Relaxed structures from a DFT study of these cases:
- an N vacancy with added H near the interface of HfO2 on GaN(0001)
- an N vacancy near the interface of HfO2 on GaN(0001)

They can include metastable forms and reference structures, such as a clean host or a free molecule. Learned potentials proposed many of the starting structures, and made any amorphous part.

A periodic cell (Ga75H5Hf36N74O73, charge +1, net moment 1 μB), relaxed in r2SCAN:
263
Lattice="11.4785 0 0 -0.4415 11.47 0 0.3635 -0.1144 23.3649" pbc="T T T"
N 6.725 0.422 0.069
N 8.951 2.606 0.063
N 5.782 3.377 0.065
N 2.568 3.979 0.102
N 10.985 4.73 0.131
N 4.9 6.378 0.103
N 1.842 7.029 0.13
N 10.259 7.875 0.086
N 1.002 10.256 0.101
N 0.575 1.594 0.16
N 7.009 8.636 0.194
N 4.173 9.347 0.203
N 8.02 5.637 0.254
N 9.336 10.929 0.316
N 3.672 0.981 0.351
Ga 4.374 4.567 0.706
Ga 0.563 8.433 0.69
Ga 8.825 9.079 0.71
Ga 2.805 10.597 0.749
Ga 8.49 0.849 0.769
Ga 10.735 2.916 0.796
Ga 7.551 3.789 0.767
Ga 1.266 5.266 0.789
Ga 9.844 6.11 0.814
Ga 5.85 10.081 0.827
Ga 5.398 1.626 0.858
Ga 2.249 2.204 0.882
Ga 6.641 6.859 0.928
Ga 3.563 7.606 0.875
Ga -0.331 11.391 0.973
N 8.479 0.764 2.74
N 7.583 3.815 2.743
N 4.45 4.57 2.708
N 0.522 8.393 2.699
N 8.894 9.135 2.714
N 2.736 10.669 2.746
N 5.386 1.54 2.792
N 2.274 2.257 2.821
N 10.686 3.004 2.776
N 1.365 5.318 2.756
N 9.787 6.101 2.772
N 6.677 6.854 2.835
N 3.588 7.62 2.808
N 5.839 9.976 2.784
N -0.366 11.417 2.873
Ga 6.722 0.275 3.412
Ga 3.616 0.98 3.395
Ga 8.912 2.535 3.396
Ga 5.804 3.333 3.381
Ga 2.703 4.058 3.39
Ga 11.093 4.8 3.401
Ga 8.031 5.586 3.416
Ga 4.901 6.328 3.405
Ga 1.805 7.104 3.382
Ga 10.233 7.894 3.371
Ga 7.142 8.665 3.394
Ga 4.068 9.424 3.379
Ga 0.989 10.14 3.41
Ga 9.318 10.912 3.398
Ga 0.511 1.749 3.455
N 5.812 3.307 5.341
N 4.06 9.414 5.342
N 6.714 0.242 5.358
N 3.608 0.99 5.354
N 0.507 1.757 5.402
N 8.911 2.526 5.367
N 2.712 4.062 5.358
N 11.105 4.815 5.375
N 8.027 5.587 5.374
N 4.929 6.342 5.356
N 1.828 7.11 5.359
N 10.228 7.879 5.353
N 7.145 8.645 5.357
N 0.961 10.154 5.373
N 9.336 10.922 5.36
Ga 3.611 7.631 5.941
Ga 8.475 0.736 6
Ga 5.381 1.509 5.958
Ga 2.284 2.269 5.981
Ga 10.668 3.039 6.027
Ga 7.581 3.799 5.985
Ga 4.481 4.565 5.979
Ga 1.388 5.328 5.993
Ga 9.792 6.098 6.006
Ga 6.695 6.866 5.988
Ga 0.504 8.379 5.996
Ga 8.904 9.146 6.012
Ga 5.825 9.923 5.977
Ga 2.728 10.674 5.98
Ga 11.103 11.431 5.992
N 5.387 1.489 7.903
N 2.284 2.277 7.936
N 7.584 3.79 7.944
N 4.482 4.563 7.93
N 3.639 7.637 7.909
N 5.823 9.915 7.93
N 2.714 10.67 7.935
N 11.548 -0.033 7.956
N 8.48 0.717 7.958
N 10.681 3.046 8.009
N 1.394 5.344 7.995
N 9.79 6.09 7.982
N 6.694 6.867 7.955
N 0.502 8.367 7.985
N 8.911 9.145 7.98
Ga 3.622 0.995 8.524
Ga 5.802 3.269 8.53
Ga 1.891 7.139 8.51
Ga 6.702 0.218 8.571
Ga 0.536 1.74 8.587
Ga 8.895 2.498 8.571
Ga 2.728 4.053 8.571
Ga 8.01 5.582 8.573
Ga 4.928 6.337 8.562
Ga 10.205 7.865 8.643
Ga 7.135 8.657 8.612
Ga 4.064 9.424 8.554
Ga 0.947 10.165 8.572
Ga 9.359 10.921 8.637
Ga 11.108 4.841 8.65
N 3.634 0.985 10.449
N 6.697 0.2 10.519
N 8.874 2.465 10.543
N 5.784 3.251 10.46
N 2.734 4.053 10.523
N 7.967 5.569 10.525
N 4.879 6.327 10.533
N 4.034 9.428 10.511
N 0.928 10.141 10.522
N 0.558 1.741 10.563
N 10.157 7.845 10.614
N 7.102 8.671 10.569
N 9.373 10.92 10.611
N 11.082 4.823 10.678
Ga 7.528 3.764 11.042
Ga 2.365 2.23 11.129
Ga 10.645 2.98 11.074
Ga 6.675 6.887 11.134
Ga 3.652 7.672 11.127
Ga 2.703 10.7 11.094
Ga 8.432 0.661 11.176
Ga 5.386 1.482 11.152
Ga 4.512 4.518 11.17
Ga 11.566 -0.022 11.281
Ga 9.67 6.083 11.329
Ga 0.304 8.52 11.278
Ga 8.835 9.159 11.348
Ga 5.777 9.949 11.261
Ga 1.385 5.102 11.363
H 1.185 6.863 11.512
O 10.599 2.802 12.93
O 7.517 3.666 12.901
H 8.845 9.222 12.897
O 2.504 10.968 12.873
O 5.356 1.278 12.951
O 2.499 2.285 13.002
O 4.838 4.258 12.986
O 6.39 6.917 12.961
O 3.354 7.824 12.975
O 0.321 0.085 13.14
O 8.3 0.614 13.097
O 2.143 5.16 13.059
O 9.175 6.215 13.09
O 0.542 8.667 13.09
O 5.609 9.926 13.107
Hf 8.812 2.472 13.915
Hf 1.534 7.018 13.861
Hf 0.712 1.942 13.998
Hf 3.906 0.819 14.146
Hf 6.536 5.137 14.077
Hf 5.122 8.077 14.17
Hf 1.223 10.202 14.391
Hf 3.512 4.389 14.505
O 11.44 5.95 14.634
O 4.762 6.102 14.636
Hf 6.889 11.095 14.652
O 8.862 4.131 15.05
Hf 9.446 6.202 15.033
O 6.807 9.004 14.955
O 1.859 0.794 15.174
O 1.53 3.399 15.207
O 3.091 10.457 15.177
O 10.443 1.878 15.378
O 2.43 5.955 15.426
O 5.567 0.394 15.53
O 7.742 1.706 15.519
O 3.99 2.493 15.483
O 1.467 8.272 15.461
O 7.447 6.355 15.597
O 5.94 4.114 15.711
O 11.312 10.157 15.831
O 8.546 10.719 15.858
O 4.292 8.407 16.105
O 9.693 7.94 16.234
Hf 0.714 4.938 16.306
Hf 7.814 8.821 16.649
Hf 10.697 0.189 16.681
Hf 5.978 2.23 16.686
O 10.005 5.246 16.825
Hf 9.35 3.153 16.91
Hf 4.208 10.419 16.859
Hf 2.972 7.169 17
Hf 2.502 2.205 17.057
O 6.255 10.179 17.109
Hf -0.011 8.595 17.214
O 2.46 4.348 17.32
O 4.633 5.867 17.294
Hf 6.649 5.487 17.414
O 7.494 3.483 17.54
O 0.718 6.585 17.496
O 0.826 1.196 17.56
O 11.402 3.605 17.599
O 3.536 0.514 17.72
O 6.858 7.519 17.919
O 2.034 8.916 17.871
O 9.775 1.454 18.036
O 4.424 2.835 18.111
O 10.628 10.225 18.204
O 6.1 0.907 18.315
O 8.206 9.568 18.654
Hf 3.815 4.742 18.798
Hf 10.414 5.641 18.838
O 8.437 5.833 18.762
O 4.441 9.819 18.833
O 3.066 6.734 19.061
O 10.472 7.676 19.099
Hf 11.513 2.274 19.192
O 5.857 4.875 19.245
Hf 6.392 10.57 19.15
O 2.11 2.753 19.306
Hf 4.326 1.154 19.625
O 10.05 3.74 19.606
Hf 7.917 7.593 19.712
Hf 2.862 8.939 19.717
Hf 9.646 10.488 19.956
O 11.401 0.579 20.319
O 8.36 0.178 20.414
O 6.451 8.934 20.44
O 2.369 10.736 20.36
O 5.718 0.065 20.726
O 5.551 2.514 20.682
O 1.353 5.14 20.72
O 1.362 7.914 20.848
O 3.894 4.706 20.952
O 10.055 5.919 21.038
O 9.048 8.746 20.991
O 4.01 7.926 21.115
Hf 6.145 4.42 21.159
O 6.901 6.464 21.166
O 11.173 9.874 21.239
O 2.952 1.512 21.312
O 11.651 2.877 21.275
O 7.927 3.431 21.254
Hf 10.852 7.841 21.294
Hf 2.121 3.361 21.43
Hf 2.639 6.449 21.42
Hf 7.096 1.346 21.487
Hf 1.448 -0.046 21.611
Hf 9.973 3.945 21.65
Hf 5.788 8.031 22.054
H 8.276 5.765 22.629
H 3.991 0.972 22.698
H 9.805 10.817 22.67

A periodic cell (Ga75H5Hf36N74O73), relaxed in r2SCAN:
263
Lattice="11.4785 0 0 -0.4415 11.47 0 0.3635 -0.1144 23.3649" pbc="T T T"
N 6.722 0.435 0.069
N 0.585 1.642 0.141
N 8.922 2.618 0.067
N 5.761 3.416 0.067
N 2.561 4.019 0.141
N 4.876 6.411 0.138
N 10.27 7.876 0.075
N 0.997 10.276 0.102
N 10.96 4.74 0.16
N 1.848 7.057 0.21
N 7.018 8.643 0.196
N 4.167 9.364 0.191
N 3.652 1.015 0.305
N 8.008 5.645 0.259
N 9.335 10.951 0.299
Ga 4.362 4.594 0.737
Ga 0.55 8.458 0.713
Ga 8.84 9.089 0.695
Ga 2.799 10.625 0.739
Ga 8.482 0.863 0.788
Ga 5.384 1.653 0.839
Ga 10.708 2.934 0.804
Ga 7.531 3.804 0.783
Ga 1.237 5.284 0.831
Ga 9.828 6.126 0.827
Ga 5.85 10.094 0.826
Ga 2.244 2.235 0.904
Ga 6.643 6.869 0.95
Ga 3.564 7.644 0.929
Ga -0.33 11.431 0.951
N 8.459 0.776 2.748
N 4.43 4.583 2.723
N 0.5 8.413 2.709
N 8.878 9.152 2.702
N 2.723 10.695 2.73
N 5.363 1.554 2.778
N 2.257 2.271 2.832
N 10.662 3.013 2.784
N 7.559 3.826 2.755
N 1.339 5.331 2.782
N 9.762 6.113 2.779
N 6.664 6.868 2.845
N 3.575 7.642 2.842
N 5.825 9.991 2.776
N -0.385 11.442 2.853
Ga 6.699 0.29 3.419
Ga 3.598 0.997 3.415
Ga 8.889 2.548 3.417
Ga 5.78 3.343 3.4
Ga 2.682 4.073 3.414
Ga 11.064 4.811 3.422
Ga 8.01 5.595 3.441
Ga 4.889 6.337 3.421
Ga 1.78 7.121 3.401
Ga 10.207 7.907 3.377
Ga 7.128 8.681 3.406
Ga 4.052 9.454 3.387
Ga 0.971 10.167 3.405
Ga 9.305 10.924 3.401
Ga 0.49 1.765 3.471
N 10.184 7.884 5.34
N 4.035 9.438 5.328
N 6.684 0.253 5.362
N 3.579 1 5.37
N 0.479 1.769 5.413
N 8.879 2.535 5.381
N 5.777 3.314 5.354
N 2.682 4.069 5.367
N 11.07 4.822 5.383
N 7.995 5.591 5.392
N 4.91 6.335 5.35
N 1.795 7.119 5.361
N 7.113 8.653 5.366
N 0.934 10.175 5.356
N 9.311 10.928 5.359
Ga 3.601 7.642 5.915
Ga 11.518 -0.03 6.006
Ga 8.447 0.74 6.012
Ga 5.352 1.52 5.984
Ga 2.254 2.285 6.017
Ga 7.542 3.804 6.014
Ga 4.443 4.573 6.01
Ga 1.355 5.33 6.016
Ga 9.761 6.107 6.029
Ga 6.658 6.87 6.014
Ga 0.457 8.398 5.979
Ga 8.875 9.152 6.027
Ga 5.789 9.933 5.992
Ga 2.697 10.676 5.997
Ga 10.638 3.051 6.054
N 3.634 7.637 7.826
N 5.352 1.501 7.925
N 0.427 8.385 7.926
N 5.774 9.92 7.939
N 2.676 10.652 7.946
N 11.512 -0.032 7.963
N 8.445 0.714 7.964
N 2.248 2.289 7.968
N 10.642 3.052 8.023
N 7.529 3.786 7.97
N 4.428 4.567 7.953
N 1.353 5.345 7.991
N 9.746 6.093 7.992
N 6.641 6.863 7.977
N 8.873 9.144 7.989
Ga 1.848 7.16 8.402
Ga 3.581 0.982 8.528
Ga 6.664 0.217 8.581
Ga 0.494 1.74 8.606
Ga 8.857 2.499 8.584
Ga 5.735 3.288 8.582
Ga 7.968 5.584 8.589
Ga 4.853 6.343 8.595
Ga 7.093 8.662 8.612
Ga 4.019 9.382 8.582
Ga 0.9 10.145 8.586
Ga 2.678 4.08 8.666
Ga 11.077 4.858 8.708
Ga 10.172 7.861 8.671
Ga 9.325 10.918 8.651
H 2.198 7.607 9.846
N 3.603 0.946 10.441
N 6.658 0.186 10.524
N 5.704 3.272 10.524
N 7.883 5.568 10.537
N 0.88 10.111 10.537
N 0.507 1.717 10.579
N 8.82 2.449 10.551
N 2.678 4.049 10.616
N 4.758 6.325 10.575
N 7.061 8.673 10.557
N 3.987 9.364 10.556
N 9.334 10.904 10.624
N 10.996 4.822 10.687
N 10.125 7.823 10.659
Ga 7.473 3.75 11.04
Ga 5.345 1.472 11.136
Ga 2.336 2.218 11.095
Ga 10.601 2.988 11.067
Ga 6.563 6.895 11.076
Ga 2.662 10.667 11.077
Ga 8.394 0.646 11.182
Ga 3.456 7.612 11.213
Ga 4.426 4.522 11.339
Ga 9.594 6.051 11.347
Ga 0.325 8.449 11.319
Ga 8.8 9.134 11.347
Ga 5.727 9.928 11.261
Ga 11.097 11.411 11.291
O 1.559 7 11.628
Ga 1.274 4.949 11.775
O 5.386 1.292 12.937
O 2.522 2.067 12.946
O 10.557 2.722 12.928
O 7.483 3.628 12.904
O 6.405 6.969 12.917
H 8.781 9.209 12.901
O 2.569 10.85 12.883
O 8.312 0.602 13.115
O 3.459 7.781 13.14
O 5.696 9.958 13.131
O 0.343 0.015 13.162
O 4.761 4.454 13.209
O 8.97 6.093 13.151
O 0.463 8.663 13.183
Hf 1.576 7.007 13.768
Hf 0.753 1.917 13.897
Hf 8.802 2.462 13.915
Hf 6.819 5.284 14.017
Hf 3.945 0.775 14.092
Hf 5.178 8.126 14.195
Hf 1.256 10.158 14.395
O 0.017 5.924 14.605
Hf 6.971 11.031 14.655
O 5.175 6.25 14.867
O 8.839 4.147 15.032
O 6.901 8.973 14.971
Hf 9.559 6.228 15.06
O 1.924 0.781 15.176
O 1.481 3.258 15.189
Hf 4.083 4.523 15.171
O 3.149 10.429 15.188
O 2.544 5.907 15.277
O 10.434 1.849 15.392
O 5.668 0.31 15.535
O 4.163 2.394 15.54
O 1.495 8.227 15.48
O 7.797 1.695 15.582
O 6.075 4.095 15.697
O 7.609 6.402 15.724
O -0.083 10.182 15.879
O 8.597 10.665 15.916
Hf 0.781 4.832 16.198
O 4.317 8.378 16.172
O 9.773 7.939 16.26
Hf 10.696 0.172 16.676
Hf 6.066 2.125 16.716
Hf 7.822 8.68 16.697
O 10.06 5.218 16.769
Hf 2.527 2.035 16.904
Hf 9.372 3.124 16.886
Hf 4.273 10.365 16.855
Hf 2.933 7.142 16.957
O 2.577 4.164 17.098
O 4.543 5.593 17.134
Hf 0.06 8.579 17.208
O 6.319 10.079 17.153
Hf 6.657 5.438 17.431
O 0.823 6.491 17.406
O 0.874 1.198 17.631
O 7.523 3.459 17.584
O 11.408 3.621 17.594
O 3.547 0.396 17.729
O 2.069 8.869 17.893
O 9.813 1.462 18.044
O 6.771 7.448 18.005
O 4.365 2.688 18.188
O 10.661 10.2 18.206
O 6.162 0.834 18.312
O 8.493 5.854 18.674
O 8.265 9.438 18.677
Hf 3.702 4.589 18.814
Hf 10.474 5.611 18.759
O 4.486 9.83 18.871
O 3.102 6.636 18.974
O 10.726 7.617 19.086
Hf 11.534 2.315 19.204
O 5.776 4.834 19.224
Hf 6.466 10.479 19.167
O 1.967 3.237 19.403
Hf 4.377 0.986 19.627
O 10.057 3.768 19.594
Hf 2.923 8.862 19.719
Hf 7.921 7.497 19.787
Hf 9.716 10.43 19.947
O 11.461 0.56 20.303
O 8.426 0.122 20.403
O 2.488 10.68 20.413
O 6.513 8.892 20.491
O 5.806 -0.012 20.745
O 5.566 2.42 20.703
O 1.493 7.925 20.915
O 3.852 4.667 20.98
O 9.952 5.945 20.987
O 9.14 8.66 20.957
O 2.866 1.55 21.123
Hf 6.092 4.339 21.142
O 1.242 5.269 21.067
O 4.09 7.844 21.062
O 7.916 3.405 21.23
O 6.874 6.39 21.192
O 11.244 9.818 21.2
O 11.559 2.864 21.296
Hf 10.955 7.76 21.264
Hf 7.159 1.298 21.474
Hf 2.015 3.392 21.507
Hf 1.49 -0.083 21.571
Hf 9.928 3.979 21.64
Hf 2.712 6.429 21.571
Hf 5.795 8.009 22.096
H 8.239 5.768 22.635
H 3.982 1.017 22.655
H 9.783 10.867 22.65

A periodic cell (Ga75H5Hf36N74O73, charge +1, net moment 1 μB), relaxed in r2SCAN:
263
Lattice="11.4785 0 0 -0.4415 11.47 0 0.3635 -0.1144 23.3649" pbc="T T T"
N 8.912 2.6 0.033
N 5.77 3.408 0.048
N 6.722 0.426 0.074
N 0.577 1.622 0.118
N 2.553 4.007 0.119
N 10.953 4.731 0.123
N 4.871 6.402 0.132
N 10.265 7.872 0.085
N 0.993 10.267 0.112
N 1.841 7.044 0.2
N 7.014 8.638 0.204
N 4.162 9.354 0.198
N 3.65 1.003 0.308
N 8.004 5.644 0.259
N 9.33 10.938 0.308
Ga 4.362 4.582 0.724
Ga 0.55 8.449 0.722
Ga 8.834 9.081 0.71
Ga 2.793 10.614 0.748
Ga 8.482 0.851 0.791
Ga 5.384 1.645 0.834
Ga 10.696 2.922 0.773
Ga 7.541 3.797 0.768
Ga 1.232 5.272 0.818
Ga 9.825 6.114 0.822
Ga 5.846 10.09 0.836
Ga 2.236 2.224 0.889
Ga 3.554 7.628 0.932
Ga 6.639 6.861 0.952
Ga -0.337 11.416 0.957
N 8.457 0.764 2.75
N 7.558 3.815 2.743
N 4.426 4.573 2.713
N 0.499 8.4 2.715
N 8.876 9.139 2.713
N 2.719 10.681 2.738
N 5.36 1.545 2.774
N 2.252 2.26 2.82
N 10.658 3.002 2.762
N 1.334 5.319 2.773
N 9.761 6.101 2.776
N 6.658 6.857 2.848
N 3.569 7.629 2.844
N 5.82 9.979 2.784
N -0.387 11.43 2.857
Ga 6.695 0.281 3.418
Ga 3.594 0.987 3.408
Ga 8.886 2.538 3.407
Ga 5.779 3.333 3.39
Ga 2.678 4.06 3.404
Ga 11.061 4.796 3.413
Ga 8.007 5.583 3.433
Ga 4.883 6.325 3.423
Ga 1.776 7.107 3.405
Ga 10.207 7.894 3.382
Ga 7.125 8.67 3.409
Ga 4.048 9.439 3.394
Ga 0.968 10.153 3.412
Ga 9.302 10.914 3.405
Ga 0.485 1.755 3.461
N 5.774 3.304 5.347
N 4.031 9.42 5.34
N 6.679 0.242 5.362
N 3.576 0.989 5.367
N 0.476 1.755 5.408
N 8.872 2.523 5.373
N 2.678 4.057 5.363
N 11.066 4.808 5.38
N 7.991 5.579 5.386
N 4.902 6.328 5.359
N 1.793 7.105 5.371
N 10.19 7.874 5.351
N 7.113 8.642 5.369
N 0.93 10.155 5.367
N 9.309 10.917 5.362
Ga 3.592 7.63 5.934
Ga 8.443 0.728 6.007
Ga 5.349 1.51 5.979
Ga 2.251 2.271 6.006
Ga 10.63 3.033 6.039
Ga 7.538 3.792 6.006
Ga 4.441 4.559 6.002
Ga 1.351 5.316 6.009
Ga 9.755 6.096 6.017
Ga 6.657 6.859 6.009
Ga 0.462 8.381 5.999
Ga 8.875 9.141 6.028
Ga 5.789 9.923 5.99
Ga 2.694 10.666 5.995
Ga 11.075 11.425 6.006
N 5.35 1.49 7.924
N 3.617 7.626 7.864
N 5.776 9.909 7.938
N 2.672 10.643 7.947
N 8.442 0.699 7.962
N 2.245 2.275 7.964
N 10.629 3.03 8.01
N 7.522 3.776 7.966
N 4.425 4.554 7.95
N 1.344 5.328 7.998
N 9.736 6.086 7.983
N 6.641 6.854 7.975
N 0.446 8.36 7.97
N 8.876 9.133 7.993
N 11.072 11.419 7.966
Ga 1.852 7.134 8.436
Ga 3.582 0.969 8.526
Ga 6.663 0.207 8.58
Ga 0.489 1.726 8.593
Ga 8.842 2.483 8.578
Ga 5.732 3.275 8.583
Ga 2.677 4.061 8.637
Ga 7.963 5.57 8.584
Ga 4.862 6.326 8.59
Ga 7.094 8.652 8.61
Ga 4.023 9.389 8.577
Ga 0.904 10.137 8.602
Ga 11.049 4.833 8.658
Ga 10.167 7.848 8.677
Ga 9.324 10.909 8.654
H 2.234 7.393 9.99
N 3.601 0.934 10.441
N 6.656 0.18 10.526
N 8.796 2.434 10.547
N 5.691 3.263 10.53
N 7.885 5.55 10.535
N 3.995 9.375 10.547
N 0.501 1.71 10.563
N 2.671 4.047 10.609
N 10.935 4.79 10.642
N 4.789 6.299 10.569
N 7.059 8.664 10.558
N 0.888 10.082 10.557
N 9.337 10.9 10.632
N 10.105 7.814 10.664
Ga 5.341 1.46 11.145
Ga 2.327 2.196 11.086
Ga 10.572 2.949 11.054
Ga 7.46 3.739 11.052
Ga 6.585 6.881 11.076
Ga 2.664 10.66 11.106
Ga 8.388 0.635 11.192
Ga 3.542 7.62 11.181
Ga 5.734 9.927 11.261
Ga 11.102 11.407 11.297
Ga 4.428 4.512 11.351
Ga 9.574 6.051 11.355
Ga 0.288 8.431 11.354
Ga 8.791 9.135 11.352
Ga 1.188 4.951 11.518
O 1.332 6.829 11.784
O 2.539 2.035 12.92
O 10.541 2.763 12.917
O 7.469 3.636 12.919
O 6.409 6.947 12.914
H 8.782 9.206 12.906
O 2.615 10.851 12.916
O 5.408 1.3 12.95
O 8.311 0.607 13.127
O 3.452 7.766 13.071
O 5.695 9.947 13.128
O 0.375 0.091 13.151
O 4.682 4.446 13.217
O 8.995 6.101 13.163
O 0.495 8.762 13.184
Hf 0.762 2.031 13.915
Hf 8.8 2.465 13.926
Hf 1.572 7.125 13.855
Hf 6.798 5.276 14.047
Hf 3.942 0.851 14.099
Hf 5.187 8.117 14.178
Hf 1.221 10.279 14.39
O 0.042 5.958 14.553
Hf 6.968 11.026 14.668
O 1.604 3.604 14.804
O 5.161 6.25 14.865
O 8.85 4.159 15.047
O 6.898 8.956 14.968
Hf 9.574 6.199 15.072
O 1.842 0.944 15.248
Hf 4.018 4.514 15.19
O 2.573 6.012 15.299
O 3.055 10.59 15.281
O 10.453 1.871 15.365
O 5.68 0.331 15.538
O 1.497 8.327 15.49
O 7.823 1.713 15.606
O 4.132 2.385 15.598
O 6.041 4.095 15.7
O 7.621 6.395 15.726
O -0.124 10.2 15.858
O 8.594 10.658 15.912
O 4.29 8.443 16.114
Hf 0.823 4.833 16.173
O 9.784 7.913 16.286
Hf 10.693 0.191 16.664
Hf 6.081 2.147 16.733
Hf 7.825 8.684 16.696
O 10.152 5.179 16.792
Hf 9.4 3.137 16.897
Hf 4.276 10.398 16.865
Hf 2.537 1.991 17.042
O 2.614 4.14 17.028
Hf 2.944 7.194 16.985
O 4.538 5.629 17.139
O 6.322 10.092 17.138
Hf 0.064 8.627 17.208
O 11.554 3.406 17.362
Hf 6.647 5.46 17.426
O 0.834 6.518 17.373
O 7.536 3.503 17.584
O 0.901 1.048 17.703
O 3.564 0.416 17.82
O 2.069 8.901 17.917
O 9.81 1.467 18.041
O 6.734 7.471 17.993
O 4.415 2.715 18.212
O 10.622 10.212 18.189
O 6.179 0.841 18.318
O 8.517 5.945 18.644
O 8.247 9.445 18.681
Hf 3.72 4.607 18.798
Hf 10.484 5.744 18.753
O 4.495 9.826 18.869
O 3.094 6.643 18.982
O 10.793 7.709 19.099
Hf 11.552 2.29 19.15
O 5.784 4.868 19.227
Hf 6.466 10.497 19.164
O 2.003 3.169 19.317
O 10.149 3.833 19.45
Hf 4.414 1.021 19.683
Hf 2.924 8.895 19.747
Hf 7.872 7.54 19.792
Hf 9.716 10.442 19.946
O 11.463 0.568 20.302
O 8.439 0.134 20.405
O 6.491 8.92 20.511
O 2.507 10.689 20.473
O 5.614 2.437 20.71
O 5.832 0.005 20.764
O 1.491 7.933 20.933
O 9.132 8.664 20.949
O 3.86 4.654 20.958
O 1.274 5.249 20.993
O 9.999 5.961 20.952
O 2.892 1.567 21.134
Hf 6.116 4.362 21.144
O 4.09 7.841 21.06
O 11.574 2.872 21.234
O 7.961 3.448 21.188
O 6.875 6.405 21.2
O 11.231 9.845 21.227
Hf 10.955 7.8 21.29
Hf 7.196 1.316 21.494
Hf 2.038 3.398 21.473
Hf 1.481 -0.061 21.594
Hf 9.967 3.999 21.568
Hf 2.712 6.431 21.555
Hf 5.782 8.021 22.118
H 8.242 5.765 22.634
H 3.986 0.996 22.657
H 9.78 10.847 22.66
